Simulation summary

We ran DFT (r2SCAN) on Fe_Ni (next to 6 Co and 6 Ni) in rhombohedral Co2Pt2Ni3 (space group R-3m) (dopant: Fe, 8.33%) and found that its lattice constant a is 2.619 Å, its lattice constant c is 43.76 Å and its change in volume per atom is 0.340 %.

We ran DFT (r2SCAN) on Hg_Ag (8-fold site) in triclinic Ag2CuAsO4 (space group P1) (substitution level 1/10) and found that its lattice constant a is 5.182 Å, its lattice constant b is 5.136 Å, its lattice constant c is 5.237 Å, its mean distance from the doped site to its 8 nearest neighbours is 2.862 Å and its change in volume per atom is 0.023 %.

When AgGa2AsSe2 (space group I-4m2) is calculated with DFT (r2SCAN), the lattice constant a is 3.984 Å and the lattice constant c is 18.31 Å.

When Ca substituting for Zr in ZrS3 (space group P21/m) (1 in 8) is calculated with r2SCAN+D3(BJ), the lattice constant a is 5.167 Å, the lattice constant b is 3.684 Å, the lattice constant c is 9.067 Å, the mean distance from the doped site to its 8 nearest neighbours is 2.851 Å and the change in volume per atom is 2.418 %.

When I substituting for Te (site 2 of 2) in Pb4SnSe2Te3 (space group C2/m) (1 in 9) is calculated with DFT (r2SCAN), the lattice constant a is 7.900 Å, the lattice constant b is 4.528 Å, the lattice constant c is 18.36 Å, the mean distance from the doped site to its 6 nearest neighbours is 3.430 Å and the change in volume per atom is 1.070 %.

We ran DFT (r2SCAN) on As_Se in tetragonal AgCd2GaSe4 (space group I-42m) (substitution level 1/16) and found that its lattice constant a is 6.088 Å, its lattice constant c is 11.58 Å, its mean distance from the doped site to its 4 nearest neighbours is 2.553 Å and its change in volume per atom is -0.061 %.

We ran DFT-PBEsol on orthorhombic molybdic anhydride (space group Pnna) and found that its lattice constant a is 5.570 Å, its lattice constant b is 7.223 Å and its lattice constant c is 5.463 Å.

When Ta_Nb (site 1 of 2) in orthorhombic TiNb3Mo4 (space group Pmmm) (substitution level 1/12) is calculated with DFT (r2SCAN), the lattice constant a is 3.208 Å, the lattice constant b is 4.529 Å, the lattice constant c is 9.040 Å, the mean distance from the doped site to its 8 nearest neighbours is 2.779 Å and the change in volume per atom is -0.021 %.

We ran DFT-PBEsol on Ga_Al (8-fold site) in tetragonal Rh3CoAl4 (space group P4/mmm) (substitution level 1/16) and found that its lattice constant a is 2.944 Å, its lattice constant c is 11.72 Å, its mean distance from the doped site to its 8 nearest neighbours is 2.566 Å and its change in volume per atom is 0.140 %.

When Sn_Al (site 2 of 3) in orthorhombic Al3P2As (space group Cmc21) (substitution level 1/36) is calculated with DFT (r2SCAN), the lattice constant a is 3.935 Å, the lattice constant b is 20.35 Å, the lattice constant c is 6.434 Å, the mean distance from the doped site to its 4 nearest neighbours is 2.606 Å and the change in volume per atom is 0.765 %.

When tetragonal ordered In0.2Ga0.8P (space group I-4m2) is calculated with hybrid DFT (HSE06), the lattice constant a is 3.915 Å, the lattice constant c is 27.83 Å, the density is 4.271 g/cm³, the mean distance to the nearest neighbour is 2.387 Å and the shortest distance between two atoms is 2.370 Å.

We ran DFT (r2SCAN) on orthorhombic NiCu2O4 (space group Fddd) and found that its lattice constant a is 7.733 Å, its lattice constant b is 7.773 Å and its lattice constant c is 9.856 Å.